free pair of neutral chlorine and mercury atoms, lowest-energy electronic state found by scalar-relativistic r²SCAN -> HOMO level at 0.7 Å separation -3.25 eV, HOMO level at 0.8 Å separation -3.44 eV, HOMO level at 0.9 Å separation -3.53 eV, HOMO level at 1 Å separation -3.67 eV, HOMO level at 1.1 Å separation -3.79 eV, HOMO level at 1.2 Å separation -3.91 eV